Simulation summary

Compound; Symmetry; Theory; L* (CIELAB colour); CIELAB a* (+ red, − green); b*; CIELAB chroma C*
orthorhombic ScIrGa; #62; DFT (r2SCAN); 77; 1; -1; 1